Computed values

VGaCo2 (P4/mmm) by r2SCAN -> volumetric mass density 8.419 g cm⁻³, average nearest-neighbor distance ⟨d$_{NN}$⟩ 2.481 angstrom, unit-cell parameter a 4.062 angstrom, cell parameter along the c axis 2.852 angstrom, average nearest-neighbor distance at the 8-coordinate Co site 2.481 angstrom
La$_4$Cu$_3$Ge (Pmm2), +1.6% (001) biaxial strain by PBEsol (remark: without LO-TO splitting) -> highest Γ-point phonon frequency 177 1/cm